Computed values

* Rh (space group Fm-3m, #225), constant hydrostatic P = −2 GPa, tension ∥ [111], other σ_ij relaxed, σ and ε referenced to the state under P alone: DFT-r2SCAN (remark: run without spin, though a magnetic state lies lower at the highest stress; past the first instability in r2SCAN) enthalpy per atom at 10% tensile strain relative to zero strain 152.3 meV per atom, enthalpy per atom at 12.5% tensile strain relative to zero strain 220.6 meV per atom, enthalpy per atom at 15% tensile strain relative to zero strain 293.9 meV per atom, enthalpy per atom at 17.5% tensile strain relative to zero strain 370.1 meV per atom, enthalpy per atom at 20% tensile strain relative to zero strain 447.7 meV per atom, enthalpy per atom at 22.5% tensile strain relative to zero strain 525.1 meV per atom